DFT results

compound	system	theory	remark	energy barrier for polarization reversal [meV per formula unit]
polar orthorhombic (Pca21) HfO2	(111) film at +3% biaxial strain, uniform polarization reversal with oxygen crossing the cation planes, through Pbcm	HSE06 on r²SCAN+rVV10 geometries	not checked against measurements	224.2